Calculations on an O atom (neighbours Ga at 1.86 Å (which has 4 O), Ga at 1.87 Å (4 O), Ga at 1.91 Å (4 O)) in amorphous Ga-Zn oxide (Ga:Zn = 2:1) (defect-free, quenched sample 7) with r²SCAN ΔSCF (remark: not checked against measurements; a learned potential made the glass) yield an O 1s chemical shift in binding energy, referenced to the average of all O sites in the defect-free film of 0.37 eV. With PBE0-D3(BJ)//ωB97X-D3(BJ), we obtain for the gas-phase protolysis Pt(CH3O)(CH3)(cod) + CH3OH → Pt(CH3O)2(cod) + CH4 (cod: 1,5-cyclooctadiene) (remark: the same calculation in ωB97M-V missed its lab check on activation energies) an enthalpy barrier at 298 K with respect to the free reactants on the singlet potential energy surface of 150.8 kJ/mol. Calculations on the reaction Al(CH3)3(g) → Al(CH3)2* + CH3* (dissociative adsorption; the two halves go to the two atoms of one dimer) at whichever two nearby dimer atoms give the lowest path (bare Ge and bare Ge) on clean Ge(001)-2×1 (2.56 nm² cell) with HSE06-D3(BJ)//r²SCAN+rVV10 (remark: not checked against measurements) yield a reaction energy from separated reactants to product of -2.06 eV. With r²SCAN on r²SCAN+rVV10 geometries, we obtain for an O atom (in C6H18N3O3Zr; bonded to H and O; donating an H bond to O) of the adsorbed product of the step O-Zr(NMe2)3* + O3 → O-Zr(NMe2)2(NMeCH2-OOOH)* (earlier: Zr(NMe2)4 binds at O-H and loses NMe2 as HNMe2) on silanol-terminated SiO2 (α-cristobalite, (101) face) with 4.9 single ≡Si–OH sites per nm² (areal coverage of 0.61 per square nanometer) (remark: the product may have lower forms) a ground-state QTAIM charge of O of -0.60 e. With rev-vdW-DF2, we obtain for the band of the symmetric W-O stretch of O bonded to C and two W (mixed with the Mo-C stretch of C bonded to Mo and O; 2 modes per cell) at the reacting site after the step Mo(CO)6 → Mo(CO)5* + CO* on W(110) with no preadsorbed species (A_cell = 1.1 nm²) (remark: the product may have lower forms) a ⟨d⟩ of the stretching bonds of 2.137 Å. With rev-vdW-DF2, we obtain for an ordered monolayer of the phosphonic acid C7H9O3P (R-PO(OH)2 → RPO3H* + H*, R = benzyl, H* on a surface anion) on bare TiO2(110) in the rutile structure (molecules packed at 3.49 per nm², 2 to a cell) (remark: not checked against measurements; sensitive to the slab's thickness; protons moved, so the layer isn't quite the equation's product) a grafting energy per molecule from the vapour onto the ungrafted surface (favourable when negative) of -2.64 eV and an area-normalized reaction energy with respect to the uncoated substrate and the vapor (negative values favorable) of -9.2 eV/nm². Calculations on m-ZrO2(-111), initially bare, θ(HBr) = 10.5 nm⁻² (A = 1.33 nm² per surface cell) with r²SCAN+rVV10 (remark: a rebuilt layer, which a real surface needn't reach) yield a q_Zr from Bader analysis, averaged over surface Zr with 1 bonded added Br, after modification of 2.63 e. With PBE0-D3(BJ)/SMD//B3LYP-D4 with 12 explicit outer waters, we obtain for the half-cell reaction [GeF3(OH)2]⁻ + 2 H⁺ + 2 e⁻ ⇌ [GeF3]⁻ + 2 H2O (aqueous) (remark: the method's mean absolute error on like measurements is 0.19 V) a standard potential E° vs. SHE of -0.09 V. Calculations on an H atom (neighbours Zn at 1.69 Å (which has 3 O), Zn at 1.72 Å (2 O); nearest O at 2.60 and 2.63 Å) at an O vacancy holding one H (charge -1; as H on metal; the missing O was bonded to 1 Ga and 3 Zn; nearest metals Zn at 1.5 Å, Ga at 1.7 Å, Zn at 2.0 Å, Zn at 2.3 Å and Ga at 3.5 Å) in amorphous indium gallium zinc oxide with an atomic ratio of In:Ga:Zn = 1:3:6 with r2SCAN (remark: such values missed their lab check, which had only other elements; a learned potential made the glass; metals trap two of the electrons, and in HSE06 such forms are almost never as stable as charge +1) yield a NQCC C_Q for ²H of 0.053 MHz and a quadrupolar asymmetry parameter ηQ of 0.35. Calculations on vacancy-mediated migration of nickel in AuAl2 [Fm-3m, cubic] (substituting for Al, as a complex with a vacant Al site) with PBEsol on r²SCAN geometries (remark: the same calculation in r2SCAN missed its lab check; an upper bound) yield an activation energy of diffusion at a fixed vacancy concentration of 0.65 eV. Calculations on vacancy-mediated migration of palladium in VN [P-6m2, hexagonal] (substituting for N, as a complex with a vacant N site) with optB86b-vdW on r²SCAN geometries (remark: not checked against measurements; an upper bound; activation energies built on it missed their lab check) yield a migration barrier within the (001) plane of 3.28 eV, an Em (3D), upper bound of 3.83 eV and an E_saddle,max (solute hops) − E_min (solute–vacancy pair) of 1.16 eV. Calculations on an O atom (bonded to 3 In and 1 Zn; 2.29 Å from the defect) at interstitial H (charge +1; as a hydroxyl; nearest metals Zn at 2.3 Å, Ga at 2.4 Å, In at 2.6 Å, Ga at 3.0 Å and In at 3.0 Å) in amorphous indium gallium zinc oxide with an atomic ratio of In:Ga:Zn = 3:2:1 with HSE06 on r²SCAN geometries (remark: such values missed their lab check; a learned potential made the glass) yield a ¹⁷O quadrupole coupling constant (C_Q) of 3.16 MHz. Calculations on an O atom (bonded to 1 Ga and 2 Zn; 2.96 Å from the defect) at an O vacancy (charge 0; the missing O was bonded to 1 Ga and 3 Zn; nearest metals Zn at 1.7 Å, Zn at 1.8 Å, Zn at 1.9 Å, Ga at 3.0 Å and Zn at 3.2 Å) in a-GaZnO (Ga:Zn = 1:2) with r2SCAN (remark: such values missed their lab check; a learned potential made the glass; includes a lasting rearrangement of the glass) yield a ¹⁷O quadrupole coupling constant (C_Q) of 5.03 MHz and a quadrupolar asymmetry parameter ηQ of 0.35. Calculations on a C dangling bond (three Si back bonds) near the interface of SiO2 with the polar faces of 4H-SiC (0.8 Å into the 4H-SiC from interface 2, the C face, (000-1), of 4H-SiC against SiO2, total charge 0, reaction: C-H + HCl → C-Cl + H2) with RPBE (remark: one path at one site in one model; an end point may not be fully relaxed; the products have a lower arrangement; not checked against measurements) yield an energy of the final state with respect to the neutral passivated site alone and a free HCl molecule of 5.72 eV. With HSE06, we obtain for a vanadium-for-silicon substitution in sinoite (Si2N2O) (charge 0, spin 1/2, about C1 symmetry, nucleus: Si with 1 O at 1.62 Å and 3 N at 1.71 to 1.73 Å, 3.16 Å from the atom with the most spin) (remark: the isotropic part lacks core polarization) a weakest principal silicon-29 hyperfine coupling of -20.7 MHz, an intermediate-magnitude principal value of the ²⁹Si hyperfine tensor of -21.2 MHz and a silicon-29 hyperfine interaction along the principal axis of strongest coupling of -25.6 MHz. With r2SCAN, we obtain for an O atom (bonded to 4 In; 3.35 Å from the defect) at interstitial H (charge -1; as a hydroxyl; nearest metals Zn at 2.5 Å, In at 2.6 Å, In at 2.9 Å, In at 2.9 Å and In at 3.0 Å) in a-InZnO (In:Zn = 5:1) (remark: not checked against measurements; a learned potential made the glass; it may ionize in a larger cell; metals trap two of the electrons, and in HSE06 such forms are almost never as stable as charge +1; without the cell's charged background, about 0.2 eV higher per unit of positive charge; with the core hole its sign may differ) an initial-state contribution to the O 1s binding energy shift from the average over O atoms in the defect-free film of 0.51 eV and a defect-induced initial-state shift in the O 1s binding energy of the same atom of -0.26 eV. With HSE06 on r²SCAN+rVV10 geometries, we obtain for O-deficient, Er-doped monoclinic Hf0.5Zr0.5O2 (P21/c), 6.25% of cation sites holding Er and 1.56% of O sites empty for charge neutrality (in-plane lattice fixed to the polar phase's (111) plane at 0% biaxial strain, most stable orientation of this phase, one Hf15Zr15Er2O63 special quasirandom structure) (remark: not checked against measurements; the monoclinic phase is strongly distorted) a relative energy (polar Pca2_1 film = 0) of 15.2 meV per formula unit. Calculations on a molybdenum-for-gallium substitution in wurtzite GaN [P63mc, hexagonal] (charge +1, spin 1, about C3v symmetry, nucleus: Mo with 4 N at 1.97 to 2.02 Å, part of the defect and with the most spin) with r²SCAN on HSE06 geometries (remark: not checked against measurements) yield an eQV_zz/h for ⁹⁵Mo of -0.65 MHz. With HSE06 on r²SCAN geometries, we obtain for Cu on Al's site at the Al core of the 30° Shockley partial in AlSb [F-43m] (Burgers vector 1/6⟨112⟩, line along ⟨110⟩, glide plane (111), core structure: glide set, with its core atoms paired along the line, one defect per 17.5 Å of line) (remark: not checked against measurements) an ε(-1/-2) − E_VBM in the bulk of 0.56 eV. With rev-vdW-DF2, we obtain for SiH3SiHSiH3 adsorbed on the silicon-terminated (112) face of tetragonal WSi2 already carrying 14.5 silicon adatoms per square nanometer (lateral cell area: 1.24 nm²) (remark: this method missed its lab check on clean surfaces; an adsorbed state may be short-lived; the search may have missed a lower arrangement of the layer) an energy of formation from SiH4(g) and H2(g) of -1.17 eV and an adsorption energy difference from the bare surface (positive if weaker) of -0.04 eV. With harmonic transition-state theory on optB88-vdW//rev-vdW-DF2, we obtain for the reaction Rh(hfac)(CO)2* → Rh(CF3C(O)CC(CF3)O)(CO)2* + H* on Rh(211) precovered with 5.6 CO per nm² (1.78 nm² cell, hfac: hexafluoroacetylacetonate) (remark: the same calculation in rev-vdW-DF2 missed its lab check on clean surfaces' barriers; may be too fast, as any rise to the separated fragments isn't counted) a log10 of the forward rate coefficient in s⁻¹ at 200 °C of 3.4, a log10 of the forward rate coefficient in s⁻¹ at 300 °C of 5.2, a log10 of the forward rate coefficient in s⁻¹ at 400 °C of 6.5 and a log10(sr) at 300 °C, with sr the reactive sticking coefficient without blocking by the layer of 0.0. Calculations on the reaction RhCl3* + H* → RhCl2* + HCl* on Al/Rh-terminated RhAl(110) precovered with 11.9 H per nm² (1.01 nm² cell) with rev-vdW-DF2 (remark: the layer rearranges into a higher form than its reference, and a lower one may exist) yield a r(Rh···Cl) of the scissile bond in the transition structure of 4.06 Å, a Cl-H bond length in the transition state (forming bond) of 1.50 Å, an imaginary frequency of the transition state (magnitude, rigid slab) of 295 cm^-1, a Bader charge on the adsorbate in the transition state (net) of -1.56 e and an E_ZPE(TS) − E_ZPE(IS) of -0.08 eV. With HSE06 on r²SCAN geometries, we obtain for a Zn atom (bonded to 4 O; 3.22 Å from the defect) at an O vacancy (charge 0; the missing O was bonded to 1 Ga and 3 Zn; nearest metals Zn at 1.5 Å, Zn at 1.6 Å, Zn at 1.6 Å, Ga at 2.6 Å and Zn at 3.2 Å) in a-GaZnO (Ga:Zn = 1:5) (remark: such values missed their lab check; a learned potential made the glass) a QCC C_Q for Zn-67 of 38.9 MHz. With HSE06-D3(BJ)//r²SCAN+rVV10, we obtain for the ligand transfer F* + B(CH3)3 → CH3* + BF(CH3)2, which hands CH3 to a top Ga atom (originally bonded to 5 F) on fivefold-coordinated site on GaF3(01-12) (A = 2.01 nm² per surface cell) (remark: r2SCAN+rVV10 missed its lab check on barriers; a lower path may exist; a more strongly bound state lies off this path) a highest overall barrier between any state and a later state, with the desorption step counted of 0.98 eV.